Simulation summary

crystal; symmetry; system; method; volume [Å³/atom]
Mo1 Ni1 Ru1 W1; P-1; -; BEEF-vdW; 14.2
Sr5TeSe4; I4/mmm; at 1 GPa; PBEsol; 30.4
Sr2WO5; C2/c; -; PBEsol; 14.5
B2PAs; I-42d; -3% uniaxial strain along [110]; r2SCAN+D3(BJ); 12.2
Cu5 Se1 Zn1; P4/mmm; -; r²SCAN; 13.6
C3 Hf1 Nb1 Ta1; P-3m1; -; PET-OMat-S (machine-learned potential); 11.7
ZrNi2Al; Fm-3m; -; optB88-vdW; 14.3
Ba2 Li1 Ni1; R3m; -; r²SCAN; 37.3